DFT results

a parallel bilayer of BN sliding from Ab Bc to Ab Ca stacking, at -2% biaxial strain, sites lettered from the bottom, anions in capitals by rev-vdW-DF2 (remark: not checked against measurements; sensitive to the choice of valence shells) -> energy of a shear domain wall (Frenkel-Kontorova model) 0.691 eV/nm, energy of a tensile domain wall (Frenkel-Kontorova model) 1.146 eV/nm, width of a tensile domain wall (Frenkel-Kontorova model) 11.89 nm
pair of identically oriented InSe monolayers undergoing interlayer slip from AbbA BccB to AbbA CaaC stacking, ε_biaxial = -4%, registry given bottom first, anions in caps by LDA (remark: not checked against measurements) -> energy of a shear domain wall (Frenkel-Kontorova model) 0.628 eV/nm, energy of a tensile domain wall (Frenkel-Kontorova model) 1.108 eV/nm, width of a tensile domain wall (Frenkel-Kontorova model) 6.65 nm
AP-stacked bilayer HfS2 along the sliding path from AbC AcB to AbC BaC, ε_biaxial = -4%, registry given bottom first, anions in caps by rev-vdW-DF2 (remark: not checked against measurements; sensitive to the choice of valence shells) -> energy of a shear domain wall (Frenkel-Kontorova model) 0.681 eV/nm, energy of a tensile domain wall (Frenkel-Kontorova model) 1.104 eV/nm, width of a tensile domain wall (Frenkel-Kontorova model) 7.97 nm
α-In2Se3 bilayer with inward-facing fourfold-coordinated sides along the AcBbA BcCaB → AcBbA CaAbC sliding path, ε_biaxial = +4%, registry given bottom first, anions in caps by optB86b-vdW (remark: not checked against measurements; sensitive to the choice of valence shells) -> energy of a shear domain wall (Frenkel-Kontorova model) 0.650 eV/nm, energy of a tensile domain wall (Frenkel-Kontorova model) 1.165 eV/nm, width of a tensile domain wall (Frenkel-Kontorova model) 4.98 nm
a parallel bilayer of WSe2 sliding from AbA BcB to AbA CaC stacking, at +1% biaxial strain, sites lettered from the bottom, anions in capitals by optB86b-vdW (remark: not checked against measurements; sensitive to the choice of valence shells) -> energy of a shear domain wall (Frenkel-Kontorova model) 0.921 eV/nm, energy of a tensile domain wall (Frenkel-Kontorova model) 1.442 eV/nm, width of a tensile domain wall (Frenkel-Kontorova model) 6.24 nm
a parallel bilayer of H-MoTe2 sliding from AbA BcB to AbA CaC stacking, under a vertical pressure of 2 GPa, sites lettered from the bottom, anions in capitals by r²SCAN+rVV10 (remark: not checked against measurements) -> energy of a shear domain wall (Frenkel-Kontorova model) 1.154 eV/nm, energy of a tensile domain wall (Frenkel-Kontorova model) 1.857 eV/nm, width of a tensile domain wall (Frenkel-Kontorova model) 4.23 nm
AP-stacked bilayer SnSe2 along the sliding path from AbC AcB to AbC BaC, 8 GPa pressure applied perpendicular to the layers, first letter is the lowest site, anion sites in capitals by rev-vdW-DF2 (remark: not checked against measurements; sensitive to the choice of valence shells) -> energy of a shear domain wall (Frenkel-Kontorova model) 1.517 eV/nm, energy of a tensile domain wall (Frenkel-Kontorova model) 2.457 eV/nm, width of a tensile domain wall (Frenkel-Kontorova model) 2.48 nm
parallel bilayer WS2 on the sliding pathway with initial state AbA BcB and final state AbA CaC, ε_biaxial = +1%, registry given bottom first, anions in caps by r²SCAN+rVV10 (remark: not checked against measurements) -> energy of a shear domain wall (Frenkel-Kontorova model) 0.941 eV/nm, energy of a tensile domain wall (Frenkel-Kontorova model) 1.511 eV/nm, width of a tensile domain wall (Frenkel-Kontorova model) 7.00 nm
an antiparallel bilayer of PtS2 sliding from AbC AcB to AbC BaC stacking, under a vertical pressure of 8 GPa, sites lettered from the bottom, anions in capitals by optB86b-vdW (remark: not checked against measurements; sensitive to the choice of valence shells) -> energy of a shear domain wall (Frenkel-Kontorova model) 1.633 eV/nm, energy of a tensile domain wall (Frenkel-Kontorova model) 2.719 eV/nm, width of a tensile domain wall (Frenkel-Kontorova model) 2.74 nm
AP-stacked bilayer SnS2 along the sliding path from AbC AcB to AbC BaC, ε_biaxial = +4%, registry given bottom first, anions in caps by LDA (remark: not checked against measurements) -> energy of a shear domain wall (Frenkel-Kontorova model) 0.868 eV/nm, energy of a tensile domain wall (Frenkel-Kontorova model) 1.361 eV/nm, width of a tensile domain wall (Frenkel-Kontorova model) 3.95 nm
parallel bilayer MoS2 on the sliding pathway with initial state AbA BcB and final state AbA CaC, registry given bottom first, anions in caps by r²SCAN+rVV10 (remark: not checked against measurements) -> energy of a shear domain wall (Frenkel-Kontorova model) 0.918 eV/nm, energy of a tensile domain wall (Frenkel-Kontorova model) 1.499 eV/nm, width of a tensile domain wall (Frenkel-Kontorova model) 6.73 nm
AP-stacked bilayer PtSe2 along the sliding path from AbC AcB to AbC BaC, 4 GPa pressure applied perpendicular to the layers, first letter is the lowest site, anion sites in capitals by LDA (remark: not checked against measurements) -> energy of a shear domain wall (Frenkel-Kontorova model) 1.442 eV/nm, energy of a tensile domain wall (Frenkel-Kontorova model) 2.398 eV/nm, width of a tensile domain wall (Frenkel-Kontorova model) 2.92 nm